Compound & Space group & Case & Functional & Remark & Result \\
\hline
monoclinic In8P3As5 & P2 & - & GFN1-xTB (tight binding) & without LO-TO splitting & highest Γ-point phonon frequency 336 1/cm \\
Rb4CuSbBr3 & P-6m2 & - & DFT (PBE) & - & average volume per atom 47.5 Å³/atom \\
vacancy-ordered double perovskite Cs2HfI6 & - & +2% biaxial strain in the (110) plane & PET-OMAD-S (machine-learned potential) & - & lowest zone-center optical phonon frequency (negative if imaginary) 10.70 1/cm \\
Ni3Zn3GaSb & Amm2 & - & DFT-LDA & - & E_f -0.05 eV per atom \\